When LaW2Ge2C (P4/mmm) is calculated with r2SCAN, the main component V_zz of the EFG tensor at La is -11.8 ×10²¹ V/m², the (V_xx − V_yy)/V_zz at the La site is 0.00, the La quadrupolar coupling constant C_Q (absolute value) is 59.0 MHz, the highest pure quadrupole resonance frequency of lanthanum is 12.6 MHz, the main component V_zz of the EFG tensor at W is 40.3 ×10²¹ V/m² and the (V_xx − V_yy)/V_zz at the W site is 0.80. When Ca3Ni2Ge8 (Cmmm) is calculated with r2SCAN, the shortest Ni–Ge bond length is 2.35 Å, the d_NN(Ge–Ge) is 2.44 Å and the shortest Ca–Ge bond length is 3.17 Å.